Calculated properties

ωB97M-V with measured sublimation enthalpies and rev-vdW-DF2's formation energy of the solid run on reaction NbH3Cp2(g) + Si2Cl6(g) + 5/2 H2(g) → NbSi2(s) + 2 CpH(g) + 6 HCl(g) (remark: this method missed its lab check) finished: reaction enthalpy at 298 K = 3.50 eV
r²SCAN run on non-crystalline InGaZnO₄, O atom (bonded to 1 In and 2 Ga; to 1 In, 2 Ga and 1 Zn without the defect; 2.51 Å from the defect) at an O vacancy (charge +2; the missing O was bonded to 2 In and 1 Ga; nearest metals In at 2.3 Å, Ga at 2.9 Å, In at 3.0 Å, Ga at 3.7 Å and Ga at 3.8 Å) (remark: not checked against measurements; a learned potential made the glass; without the cell's charged background, about 0.2 eV higher per unit of positive charge; with the core hole its sign may differ) finished: O 1s binding energy shift without final-state effects, relative to the O average in the defect-free film = 0.58 eV, change in the atom's initial-state O 1s binding energy on introducing the defect = 0.04 eV
scalar-relativistic Hartree-Fock run on isolated system of one neutral scandium atom and one neutral barium atom, lowest-lying state found, measured from the free-atom dissociation limit (remark: not checked against measurements) finished: pair interaction energy at an interatomic distance of 1.2 Å = 91.06 eV, pair interaction energy at an interatomic distance of 1.3 Å = 64.20 eV, pair interaction energy at an interatomic distance of 1.4 Å = 46.30 eV, pair interaction energy at an interatomic distance of 1.5 Å = 33.87 eV, pair interaction energy at an interatomic distance of 1.6 Å = 24.63 eV, pair interaction energy at an interatomic distance of 1.8 Å = 13.23 eV
harmonic transition-state theory on optB88-vdW//rev-vdW-DF2 run on reaction CH₃C(C)CC(CH₃)CHO* + O* → CH₃C(C)CC(CH₃)CO* + OH* on the Ru(10-11) surface (remark: the same calculation in rev-vdW-DF2 missed its lab check on barriers; a lower path, on which other bonds change too, may exist) finished: log10 k_fwd (s⁻¹ per site, unit coverages) at 200 °C = -1.3, log10 k_fwd (s⁻¹ per site, unit coverages) at 300 °C = 1.3, log10 k_fwd (s⁻¹ per site, unit coverages) at 400 °C = 3.2, 300 °C reverse rate constant per site at unit coverages, log10(k/s⁻¹) = 1.6
r²SCAN run on wurtzite AlN [P63mc], interstitial Ta finished: Bader charge of the Ta atom in charge state +5 = 2.51 e, Bader charge of the Ta atom in charge state +3 = 1.60 e, Bader charge of the Ta atom in charge state 0 = -0.03 e, Bader charge of the Ta atom in charge state -1 = 0.14 e
DLPNO-CCSD(T)/CBS//B3LYP-D4 plus ωB97M-V/SMD solvation run on oxidation of the Si–Si bond in the silicon cluster model SiH₂(OH)-Si(OH)₃ by HO₂⁻ in aqueous solution, 3 extra explicit H2O, [etchant] = 1 M, multistep oxidation pathway (remark: this method missed its lab check; the change with temperature is unreliable) finished: log10 of the Eyring rate constant per bond (s⁻¹) at 80 °C and 1 M etchant = 8.1
transition-state theory with Eckart tunneling on ωB97M-V//ωB97X-D3(BJ) run on gas-phase protolysis MoH2Cp2 + N2H4 → MoH2(NH2NH)Cp + CpH (remark: this method missed its lab check on rates) finished: log₁₀ reaction probability per collision (100 °C, high-pressure limit) = -27.6, log₁₀ reaction probability per collision (200 °C, high-pressure limit) = -22.9, log₁₀ reaction probability per collision (300 °C, high-pressure limit) = -19.8, log₁₀ reaction probability per collision (400 °C, high-pressure limit) = -17.6
HSE06-D3//r²SCAN+rVV10 run on HfCl₄ adsorbed at the bare (10-10) facet of GaN, non-dissociative adsorption, θ = 1.01 nm⁻² (remark: not checked against measurements) finished: adsorption energy (negative if bound) = -4.37 eV
r²SCAN+rVV10 run on polar o-HfO₂ with 6.25% of the cations replaced by Sr and 3.12% of the O sites left vacant as compensation, Hf₃₀Sr₂O₆₂ SQS (one configuration), (001) film, in-plane strain +2% biaxial, single domain, long axis labelled 1, polarization axis labelled 3 with its sense taken from the fluorite parent finished: clamped-ion e33 = 0.49 C/m², internal-relaxation part of the piezoelectric stress coefficient e33 = -2.47 C/m², clamped-ion C33 = 408 GPa
scalar-relativistic r²SCAN run on isolated system of one neutral cadmium atom and one neutral lanthanum atom, spin treatment: unrestricted, state: lowest found (remark: spin-contaminated, so the true ground state's may differ) finished: net number of unpaired spins at a separation of 0.6 Å = 1, net number of unpaired spins at a separation of 1 Å = 1
CCSD(T)//ωB97X-D3(BJ) run on gas-phase dissociative electron attachment e⁻ + Si(OH)(OtBu) → Si(OtBu) + OH⁻ (remark: not checked against measurements) finished: 0 K thermochemical threshold energy = 3.55 eV
PBEsol (partly with r²SCAN force constants) + T-matrix and Boltzmann transport run on MgO, magnesium-site carbon, +2 charge state, C displaced from the lattice site on relaxation, without phonon–carrier scattering (remark: the same calculation in r2SCAN missed its lab check on dopants that give free carriers; the defect's scattering is probably a little low) finished: k_L (300 K, defect conc. 1e17 cm⁻³) = 54.2 W/(m K), 300 K lattice thermal conductivity at a defect density of 1E18 cm-3 = 53.9 W/(m K), lattice thermal conductivity at 300 K for a defect concentration of 1 × 10¹⁹ cm⁻³ = 50.8 W/(m K), phonon thermal conductivity at 300 K and a defect density of 1 × 10²⁰ cm⁻³ = 35.4 W/(m K), phonon heat conductivity for 1 × 10²¹ defects per cubic centimeter at 300 K = 15.0 W/(m K)
PBEsol (partly with r²SCAN force constants) + T-matrix and Boltzmann transport run on monoclinic HfO2 [P21/c], F on O's site, threefold O site, charge -1, no free-carrier scattering, 1e20 defects/cm³, axes a < b < c (remark: the same calculation in r2SCAN missed its lab check on dopants that give free carriers; the defect's scattering is probably a little low; the change in the bonds probably reaches beyond the atoms calculated; the host's anharmonic force constants fit less well than usual; sensitive to a small gap between the defect's levels) finished: a-axis phonon thermal conductivity at 300 K = 11.0 W/(m K), κ_ph (∥ b, T = 300 K) = 12.7 W/(m K), lattice contribution to the thermal conductivity normal to both the a and b axes at 300 K = 9.65 W/(m K)
one-shot HSE06 on r²SCAN+rVV10 orbitals and geometries run on a free-standing (-111) film of 6 cation layers cut from monoclinic (P21/c) ZrO2, bare, doped with 2 Gd for Zr and 1 O vacancy per 44 Å² cell, dopants in the outermost cation layer (remark: the same calculation in r2SCAN+rVV10 missed its lab check) finished: E_seg relative to the slab center (negative favors segregation) = -1.045 eV per Gd
LAK on r²SCAN geometries run on gallium zinc oxide (amorphous, 1 Ga per 5 Zn), Zn atom (neighbours O at 1.92, 1.97 and 2.00 Å; H at 1.67 Å; nearest metal Zn at 2.97 Å; 1.67 Å from the defect) at an O vacancy holding one H (charge +1; as H on metal; the missing O was bonded to 4 Zn; nearest metals Zn at 1.7 Å, Zn at 2.1 Å, Zn at 2.8 Å, Zn at 3.2 Å and Zn at 3.6 Å) (remark: such values missed their lab check; a learned potential made the glass; includes a lasting rearrangement of the glass) finished: ⁶⁷Zn quadrupole coupling constant (C_Q) = 11.2 MHz, asymmetry parameter of the nuclear quadrupole interaction = 0.64
optB88-vdW//r²SCAN+rVV10 run on Mo(110) (clean surface), reaction C2H5S* → C2H5* + S* at a full inhibitor layer of diethyl sulfide (bound by Et2S → C2H5S* + C2H5*; 2.6 per nm²), 1.54 nm² supercell (remark: r2SCAN+rVV10 missed its lab check on layers' densities and losses; other bonds change too; the reference surface relaxed to a lower form) finished: activation energy = 0.41 eV